Calculated properties

| Crystal | System | Functional | Remark | Slope of the formation energy with tensile biaxial strain in the (001) plane (charge +2, Fermi level at the valence band top) [meV/%] | Slope of the formation energy with tensile strain under uniaxial stress along [100] (charge +2, Fermi level at the valence band top, minimum over orientations) [meV/%] | Slope of the formation energy with tensile strain under uniaxial stress along [100] (charge +2, Fermi level at the valence band top, maximum over orientations) [meV/%] |
|---|---|---|---|---|---|---|
| α-aluminium oxide | Cl_O–Ca_Al pair, in its lowest form at each charge | hybrid DFT (HSE06) | the supercell may bias an open shell's anisotropy; not checked against measurements | -460 | -206 | -97 |